DFT results

Calculations on a beryllium–aluminum defect pair (BeGa–AlGa) in GaN (charge 0, spin 1/2, about Cs symmetry, nucleus: Ga with 4 N at 1.93 to 1.95 Å, 1.94 Å from the atom with the most spin, mean of 2 alike) with r2SCAN on HSE06 geometries (remark: the isotropic part lacks core polarization; in a test radical the isotropic part was over 25% off the all-electron value) yield an isotropic hf interaction constant a of ⁶⁹Ga of -96.4 MHz and a b(⁶⁹Ga) (axial hf term, A∥ = a + 2b) of -0.32 MHz.
With r2SCAN on HSE06 geometries, we obtain for gold incorporated on the gallium sublattice (AuGa) in beta-Ga2O3 (C2/m) (charge -1, spin 1/2, on the Ga site with 6 O at a mean 2.00 Å, about C1 symmetry, nucleus: Ga with 6 O at 1.94 to 2.10 Å, 3.16 Å from the atom with the most spin) (remark: the isotropic part lacks core polarization; in a test radical the isotropic part was over 25% off the all-electron value) an isotropic hf interaction constant a of ⁶⁹Ga of -21.9 MHz and a b(⁶⁹Ga) (axial hf term, A∥ = a + 2b) of -0.28 MHz.